Within r2SCAN+rVV10, rhombohedral Bi6GeSe10 (space group R-3m, no. 166) is found to have a formation energy from the elements of -0.40 eV atom⁻¹.
Within DFT (r2SCAN), eringaite (Ca3Sc2Si3O12) is found to have a formation energy from the elements of -3.46 eV atom⁻¹.